crystal & space group & case & theory & result & experiment \\
\hline
CuCdAlS$_3$ & No. 8 & - & r2SCAN & density ρ 4.05 g cm⁻³; energy relative to competing phases 28 meV per atom; cohesion energy 3.79 eV atom⁻¹ & - \\
Ag$_3$Au$_3$In & No. 176 & - & r2SCAN & density ρ 13.64 g cm⁻³; energy relative to competing phases 46 meV per atom; cohesion energy 3.12 eV atom⁻¹; DOS at the Fermi level 0.25 per eV per atom & - \\
beta-FeMoO4 & C2/m & - & r²SCAN+U & density ρ 4.33 g cm⁻³; energy relative to competing phases 19 meV per atom & density 4.368 g/cm³ (β (MnMoO4 type, monoclinic), X-ray density) \\
Mn$_6$Co$_5$Ga & No. 156 & - & r2SCAN & density ρ 8.05 g cm⁻³; energy relative to competing phases 41 meV per atom; cohesion energy 4.00 eV atom⁻¹; DOS at the Fermi level 0.44 per eV per atom & - \\
Ti$_5$In$_4$Al & No. 123 & - & PBEsol & density ρ 6.73 g cm⁻³; energy relative to competing phases 5 meV per atom; DOS at the Fermi level 0.90 per eV per atom & - \\
MgNi2F6 & P-31m & - & r²SCAN+U & density ρ 4.35 g cm⁻³; energy relative to competing phases 28 meV per atom & - \\
CaNi$_2$O$_4$ & No. 63 & - & r2SCAN & density ρ 5.35 g cm⁻³; energy relative to competing phases 48 meV per atom; cohesion energy 4.93 eV atom⁻¹; DOS at the Fermi level 0.18 per eV per atom & - \\
BaSeF & C2/m & - & r²SCAN+rVV10 & density ρ 5.39 g cm⁻³; energy relative to competing phases -14 meV per atom; cohesion energy 4.87 eV atom⁻¹ & - \\
PbAl$_2$Sb$_2$O$_7$ & No. 155 & - & r2SCAN & density ρ 5.24 g cm⁻³; energy relative to competing phases 48 meV per atom; cohesion energy 5.05 eV atom⁻¹ & - \\
Ti$_5$TaC$_6$ & No. 12 & - & r2SCAN & density ρ 6.61 g cm⁻³; energy relative to competing phases -3 meV per atom; cohesion energy 7.40 eV atom⁻¹; DOS at the Fermi level 0.18 per eV per atom & - \\
hexagonal BaTcO$_3$ & - & - & r2SCAN & density ρ 6.93 g cm⁻³; energy relative to competing phases -73 meV per atom; cohesion energy 5.77 eV atom⁻¹ & - \\
Ac$_2$Ge$_2$Te & No. 166 & - & r²SCAN+rVV10 & density ρ 7.89 g cm⁻³; energy relative to competing phases -2 meV per atom; cohesion energy 4.87 eV atom⁻¹; DOS at the Fermi level 0.37 per eV per atom & - \\
Mg$_2$AgCd$_8$ & No. 123 & - & r2SCAN & density ρ 7.39 g cm⁻³; energy relative to competing phases 25 meV per atom; cohesion energy 1.39 eV atom⁻¹; DOS at the Fermi level 0.31 per eV per atom & - \\
BaBi$_2$O$_6$ & No. 162 & - & r²SCAN+rVV10 & density ρ 6.98 g cm⁻³; energy relative to competing phases 8 meV per atom; cohesion energy 4.26 eV atom⁻¹ & - \\
Mn$_3$Os$_5$ & No. 65 & - & r2SCAN & density ρ 17.04 g cm⁻³; energy relative to competing phases 100 meV per atom; cohesion energy 6.27 eV atom⁻¹; DOS at the Fermi level 0.76 per eV per atom & - \\
LaNiP & No. 194 & - & r2SCAN & density ρ 6.60 g cm⁻³; energy relative to competing phases 11 meV per atom; cohesion energy 5.26 eV atom⁻¹; DOS at the Fermi level 0.50 per eV per atom & - \\
layered LiCoO2 & R-3m & no spin & r2SCAN & density ρ 5.12 g cm⁻³; cohesion energy 4.75 eV atom⁻¹ & LiCoO2 (α-NaFeO2 type, R-3m): density 5.16 g/cm³ \\
Ni$_5$CoS$_8$ & No. 166 & - & r2SCAN & density ρ 4.93 g cm⁻³; energy relative to competing phases -4 meV per atom; cohesion energy 4.20 eV atom⁻¹; DOS at the Fermi level 0.32 per eV per atom & - \\
Ca$_2$Si$_5$N$_8$ & No. 9 & - & r2SCAN & density ρ 3.07 g cm⁻³; energy relative to competing phases -38 meV per atom; cohesion energy 5.80 eV atom⁻¹ & - \\
Nb$_2$CuSi$_2$ & No. 127 & - & r²SCAN+rVV10 & density ρ 6.93 g cm⁻³; energy relative to competing phases 180 meV per atom; cohesion energy 5.87 eV atom⁻¹; DOS at the Fermi level 0.72 per eV per atom & - \\
Mn$_2$VGa & No. 225 & - & r2SCAN & density ρ 6.91 g cm⁻³; energy relative to competing phases -42 meV per atom; cohesion energy 3.80 eV atom⁻¹; DOS at the Fermi level 0.49 per eV per atom & - \\
Nb$_3$AlC & No. 63 & - & r2SCAN & density ρ 7.01 g cm⁻³; energy relative to competing phases 5 meV per atom; cohesion energy 6.62 eV atom⁻¹; DOS at the Fermi level 0.41 per eV per atom & - \\
La$_3$Au$_3$Bi$_4$ & No. 220 & - & r2SCAN & density ρ 10.90 g cm⁻³; energy relative to competing phases -71 meV per atom; cohesion energy 4.05 eV atom⁻¹ & - \\
Rb2CuTaSe4 & Fddd & - & r²SCAN+rVV10 & density ρ 5.00 g cm⁻³; energy relative to competing phases -11 meV per atom; cohesion energy 4.22 eV atom⁻¹ & - \\